{"compound": "Cr at the [1-100](11-23) STGB in hcp Ru (tilt axis [1-100], boundary plane (11-23))", "system": "solute concentration at the boundary of 1 atom/0.83 nm²", "method": "r2SCAN", "remark": "only its sign was checked against measurements; the host has moments that may be an artifact", "Rice-Wang strengthening energy per solute atom (positive = strengthening, negative = embrittling), solute in its most stable site on either fracture surface [eV]": -0.32, "change in work of separation per unit area (solute at its most stable site on either fracture surface) [J/m²]": -0.06}
{"compound": "the sublimation 1/2 Mg2(C9H20NSi)4(s) → MgC18H40N2Si2(g) (C9H20NSi has SMILES C[Si](C)(C)[N-]C1CCCCC1)", "system": "molecular crystal, space group P-1, 1 formula unit per primitive cell", "method": "r2SCAN-D4//rev-vdW-DF2", "remark": "the same calculation in rev-vdW-DF2 missed its lab check on differences between like compounds", "static sublimation energy without vibrational contributions [kJ/mol]": 195.2, "heat of sublimation at 298 K [kJ/mol]": 189.0}
{"compound": "OH-terminated α-cristobalite SiO2(101) with 4.9 single Si-OH groups per nm²", "system": "band of the Si-O stretch of OH bonded to Hf and Si (one mode per cell) at the reacting site before the step O-HfI3* + H2O → O-HfI2(OH)* + HI (earlier: HfI4 binds at O-H and loses I as HI), cell area 1.6 nm²", "method": "r2SCAN+rVV10", "average length of the bonds undergoing the stretching vibration [Å]": 1.679, "Cartesian interatomic force constant along the bond [eV/Å²]": 18.0}
{"compound": "SiHCl3 adsorbed on bare Pd(111)", "system": "coverage 0.95 per nm², reacted: split into SiCl3 (on Pd) and H (on Pd), 1 Si-H bond opened", "method": "rev-vdW-DF2", "remark": "the same calculation in r2SCAN+rVV10 missed its lab check; other products may be lower", "adsorption energy with surface reaction, referenced to the gas-phase molecule (exothermic negative) [eV]": -2.22}
{"compound": "a Si dangling bond (backed by two Si and one O) near the interface of Al2O3 on Si(001)", "system": "0.6 Å into the Si from interface 1, the upper (001) face of Si against Al2O3, total charge 0, reaction: Si• + H2S → Si-SH + H", "method": "r2SCAN", "remark": "one path at one site in one model; the bonds that change differ from those named; the released atom ends up bonded, not free; only one step of a longer route, starting from an intermediate; only H's modes are counted; not checked against measurements", "ΔZPE of the forward barrier for H [eV]": -0.154, "zero-point energy correction to the forward activation energy, with deuterium [eV]": -0.109, "zero-point vibrational energy correction to the reverse activation barrier, ordinary hydrogen (¹H) [eV]": -0.075, "zero-point contribution to the barrier of the back reaction with deuterium [eV]": -0.053, "zero-point energy correction to the reaction energy, with hydrogen [eV]": -0.079, "ZPE(final state) − ZPE(initial state), D isotope [eV]": -0.056}
{"compound": "bixbyite In2O3", "space_group": "Ia-3", "system": "B on In's site, C2-symmetric In site, charge +3, 1 unpaired electron, B relaxed off the site, no free-carrier scattering, 1e20 defects/cm³", "method": "HSE06 (partly with r2SCAN force constants) + T-matrix and Boltzmann transport", "remark": "the same calculation in r2SCAN missed its lab check on dopants that give free carriers; the defect's scattering is probably a little low; leaves out scattering by the defect's spin or reorientation", "relative reduction in κ_ph (300 K) [%]": 27, "extra thermal resistivity at T = 300 K [m K/kW]": 29}
{"compound": "pristine Ir(111)", "system": "ordered monolayer of the carboxylic acid C11H5F17O2 (R-COOH → RCOO* + ½ H2, R = 1H,1H,2H,2H-perfluorodecyl), 2.24 × 10¹⁴ molecules/cm², 1 per cell", "method": "BEEF-vdW on rev-vdW-DF2 geometries", "remark": "not checked against measurements; a thicker slab probably binds a little more strongly", "energy of reaction per attached molecule starting from the unfunctionalised substrate and the gas (negative if downhill) [eV]": -1.12}
{"compound": "gas-phase protolysis Rh(C2H4)2(acac) + HI → Rh(C2H4)2I + Hacac", "system": "Hacac: acetylacetone (enol), acac: acetylacetonate", "method": "ωB97M-V//ωB97X-D3(BJ)", "remark": "this method missed its lab check on transition metals' reaction enthalpies", "Δ_rH(298 K) [kJ/mol]": 36.7, "Gibbs free energy of reaction at 100 °C and 1 bar [kJ/mol]": 15.9, "Gibbs free energy of reaction at 200 °C and 1 bar [kJ/mol]": 10.4, "Gibbs free energy of reaction at 300 °C and 1 bar [kJ/mol]": 5.1, "Gibbs free energy of reaction at 400 °C and 1 bar [kJ/mol]": -0.1}
{"compound": "rhombohedral LaAlO3", "space_group": "R-3c", "system": "Ta on Al's site", "method": "DD-RSH-CAM", "remark": "a charge may not be stable", "lower end of the stable charge-state range [e]": -1}
{"compound": "RuCl4 + AlI3 → RuCl3I + AlClI2 ligand-exchange transition state in the gas phase", "system": "step 2 of the 2-step singlet mechanism", "method": "ωB97X-D3(BJ)", "ruthenium–chlorine distance for the bond that the reaction cleaves [Å]": 3.66, "Ru-Cl Mayer bond order (bond broken by the reaction)": 0.04, "aluminum–iodine distance for the bond that the reaction cleaves [Å]": 2.73, "Al-I Mayer bond order (bond broken by the reaction)": 0.50, "r(Ru–I) for the bond made in the reaction [Å]": 2.50, "Mayer bond order (MBO) of the Ru–I bond created during the reaction": 1.07}
{"compound": "wurtzite GaN co-doped with Mg (8.33% of cation sites) and Sn (8.33% of cation sites)", "system": "zero stress, one Ga40Mg4Sn4N48 SQS supercell, coherent switching path through the planar layered-hexagonal structure", "method": "PBEsol", "remark": "the same calculation in r2SCAN+rVV10 missed its lab check; real films switch at far lower fields", "ideal coercive field from the steepest point of the switching energy profile, forward [MV/cm]": 34.5, "intrinsic switching field from the maximum slope of the energy path, backward [MV/cm]": 33.3}
{"compound": "hexagonal silicon carbide", "space_group": "No. 186", "system": "cleavage along the (10-10) plane, WZ, layer spacing at cut 1.77 Å, both faces Si–C terminated", "method": "r2SCAN", "tensile stress across the cleavage plane when rigidly opened by 0.15 Å [GPa]": 33.0, "tensile stress across the cleavage plane when rigidly opened by 0.3 Å [GPa]": 48.6, "tensile stress across the cleavage plane when rigidly opened by 0.45 Å [GPa]": 54.2, "tensile stress across the cleavage plane when rigidly opened by 0.52 Å [GPa]": 54.7, "tensile stress across the cleavage plane when rigidly opened by 0.6 Å [GPa]": 54.1, "tensile stress across the cleavage plane when rigidly opened by 0.8 Å [GPa]": 49.2}
{"compound": "amorphous phase of La2Si2O7", "system": "reaction Si-O + H2 → Si-H + H-O of one molecule with one Si-O bond, single site picked for low TS energy, d(Si–O) = 1.59 Å, attacked Si coordination 4 O, leaving O coordination 1 Si + 2 La, angles to the bond at that O = 94°, 114°", "method": "transition-state theory on r2SCAN+rVV10", "remark": "not checked against measurements; a learned potential made the glass; other bonds change too; may be several orders of magnitude too high; the search is unsure in glasses with a metal; the attacked bond doesn't fully break; no tunnelling or back reaction", "common logarithm of the rate constant in s⁻¹ at T = 25 °C, given a molecule neighboring the bond": -10.2, "log10 of the reaction rate per bond in s⁻¹ at 25 °C, in equilibrium with the gas at 1 bar": -15.5}
{"compound": "wurtzite gallium(III) nitride", "space_group": "No. 186", "system": "Re-for-Ga substitution (ReGa), charge +1, spin 1/2, about Cs symmetry, nucleus: Ga with 4 N at 1.93 to 1.98 Å, 3.25 Å from the atom with the most spin, mean of 2 alike", "method": "PBEsol on HSE06 geometries", "⁶⁹Ga quadrupole coupling constant [MHz]": 15.2, "site spin magnetisation (Voronoi-cell integration) [electrons]": 0.001}
{"compound": "aqueous Ge-O scission with H3PO4 as the etching species (GeCl(OH)2-OGeH3 cluster for GeO2)", "system": "microsolvated by 3 extra waters, 1 mol/L etchant, associative route", "method": "ωB97M-V/SMD//B3LYP-D4", "remark": "this method missed its lab check", "relative free energy ΔG of the adduct IM1 at 25 °C (separated reactants taken as zero) [kJ/mol]": 5.6}
{"compound": "surface dissociation step AlCl3F* + * → AlCl2F* + Cl* on Al/Ru-terminated RuAl(110)", "method": "r2SCAN+rVV10//rev-vdW-DF2", "remark": "the same calculation in rev-vdW-DF2 missed its lab check; the slab's lower magnetic state isn't used", "forward activation barrier from the adsorbed reactant [eV]": 0.14}
{"compound": "cubic yttria", "space_group": "No. 206", "system": "Ca-for-Y substitution adjacent to a Ge-for-Y substitution (CaY–GeY), charge +2, spin 1, on the Y site with 6 O at a mean 2.28 Å and the Y site with 6 O at a mean 2.28 Å, about C1 symmetry, nucleus: O with 4 Y at 2.21 to 2.37 Å, 6.49 Å from the atom with the most spin", "method": "HSE06", "¹⁷O isotropic hyperfine coupling constant [MHz]": -8.17, "¹⁷O dipolar hyperfine coupling T (A∥ = a_iso + 2T) [MHz]": -7.45, "oxygen-17 quadrupole coupling constant (QCC) [MHz]": -1.32, "electric field gradient asymmetry parameter": 0.72, "site spin magnetisation (Voronoi-cell integration) [electrons]": 0.086, "s-orbital spin population in the atom's PAW sphere [electrons]": 0.003}
{"compound": "Zn segregant at the Ta-terminated Ir(111)/WC-type TaN(0001) coincidence interface", "system": "areal solute density 1/1.02 nm⁻², commensurate 16:13 surface cells, θ = 13.9°, ε(TaN) = 2.7%, 2.7%", "method": "RPBE", "remark": "not checked against measurements; an idealized interface, with no sites tried inside the TaN", "impurity segregation energy from substitutional solution in bulk iridium, energetically most favourable site (negative if bound) [eV]": -0.25}
{"compound": "alpha-Al2O3", "space_group": "R-3c", "system": "Ga on Al's site next to Y on Al's site, charge -1, spin 1/2, about C1 symmetry, nucleus: O with 3 Al at 1.83 to 1.97 Å and 1 Ga at 1.88 Å, 1.88 Å from the atom with the most spin", "method": "DD-PBE0 on HSE06 geometries", "remark": "this charge is never the stable one", "¹⁷O isotropic hyperfine coupling constant [MHz]": -57.3, "¹⁷O dipolar hyperfine coupling T (A∥ = a_iso + 2T) [MHz]": -5.77, "oxygen-17 quadrupole coupling constant (QCC) [MHz]": 2.39, "site spin magnetisation (Voronoi-cell integration) [electrons]": 0.034}
{"compound": "the reaction MoF5(g) + 5 Al(CH3)3(g) → Mo(s) + 5 Al(CH3)2F(g) + 5/2 C2H6(g)", "method": "r2SCAN+rVV10//rev-vdW-DF2", "remark": "this method missed its lab check, putting depositions too far uphill", "E_elec(products) − E_elec(reactants) [eV]": -8.00, "reaction Gibbs energy at 200 °C with all gaseous species at partial pressures of 1 bar [eV]": -8.28, "reaction Gibbs energy at 300 °C with all gaseous species at partial pressures of 1 bar [eV]": -8.39, "reaction Gibbs energy at 400 °C with all gaseous species at partial pressures of 1 bar [eV]": -8.48}
{"compound": "the reactant complex of the gas-phase ligand exchange Ga(C2H5)3 + SiH3N(CH3)2 → Ga(N(CH3)2)(C2H5)2 + SiH3CH2CH3", "system": "singlet", "method": "ωB97X-D3(BJ)", "gallium–carbon distance for the bond that the reaction cleaves [Å]": 2.00, "Ga-C Mayer bond order (bond broken by the reaction)": 1.01, "silicon–nitrogen distance for the bond that the reaction cleaves [Å]": 1.77, "Si-N Mayer bond order (bond broken by the reaction)": 0.92, "r(Ga–N) for the bond made in the reaction [Å]": 2.19, "Mayer bond order (MBO) of the Ga–N bond created during the reaction": 0.33}
{"compound": "ordered Hf0.5Zr0.5O2", "space_group": "No. 7", "system": "N-for-O substitution adjacent to a Sc-for-Hf substitution (NO–ScHf), polar orthorhombic, layer-by-layer Hf/Zr ordering on (001), defect charge +1, total spin 1/2, O site (nearest neighbors: 2 Hf + 1 Zr, avg. 2.11 Å), defect point group ≈ C1", "method": "HSE06", "spin population summed over all Hf atoms [electrons]": 0.01, "spin population summed over all N atoms [electrons]": 0.78, "spin population summed over all O atoms [electrons]": 0.21, "spin population summed over all Sc atoms [electrons]": 0.00, "spin population summed over all Zr atoms [electrons]": 0.00}
{"compound": "Ga7AlAs8", "space_group": "F-43m", "system": "Nb on Ga's site, an ordered alloy, on the 4a site with 4 As neighbours at a mean 2.46 Å", "method": "r2SCAN with HSE06 band edges", "remark": "such peaks were too low in GaN", "PL peak position for radiative electron capture by the +1 charge state [eV]": 1.03}
{"compound": "O vacancy near the interface of monoclinic HfO2(001) on amorphous SiO2", "system": "6.0 Å into the amorphous SiO2 from interface 1, total charge 0, reaction: Si-Si + HF → Si-F + H-Si", "method": "r2SCAN+rVV10 + transition-state theory with a kT/h prefactor", "remark": "one path at one site in one model; not checked against measurements", "log₁₀ of the forward reaction rate (s⁻¹) including zero-point energy at 125 °C": -7.0, "log₁₀ of the forward reaction rate (s⁻¹) including zero-point energy at 400 °C": 1.4, "log10 k_−1 (k_−1 in s⁻¹, reverse step, ZPE-corrected) at 125 °C": -22.1, "log10 k_−1 (k_−1 in s⁻¹, reverse step, ZPE-corrected) at 400 °C": -7.6}